{"formula": "Bi₂Sb₂Se₃Te₃", "sg": "Pm", "xc": "PET-OMAD-S+D3(BJ) (machine-learned potential)", "ΔEf [eV/atom]": -0.2}
{"formula": "MnFe2Ni3", "sg": "P2/m", "xc": "PET-OMat-S (machine-learned potential)", "ΔEf [eV/atom]": 0.0}